Computed values

1. V2ReCuAs2 (space group Imma, orthorhombic): optPBE-vdW formation energy from the elements -0.11 eV/atom